ReCoIr6 [P4/nmm, tetragonal] was studied in r²SCAN, where its G equals 207 GPa and its Young's modulus equals 519 GPa.
Within r²SCAN+rVV10, As2O3 [Fdd2, orthorhombic] is found to have a mass per unit volume of 3.74 g/cm^3, an energy relative to competing phases of 24 meV per atom and a cohesive energy E_c of 4.21 eV/atom. As measured, As2O3 (arsenolite (cubic), Fd-3m) has a density of 3.865 g/cm³ (298 K). As measured, As2O3 (phase not stated) has a cohesive energy of 4.16 eV per atom (heats of formation).
Within r²SCAN+U, Co2O(SeO4)Cl [P21/m, monoclinic] is found to have an average volume per atom of 14.4 Å3/atom.
Li4NbSe2Cl3 [R-3m] was studied in r²SCAN+rVV10, where its magnetic moment equals 0.00 μB/atom.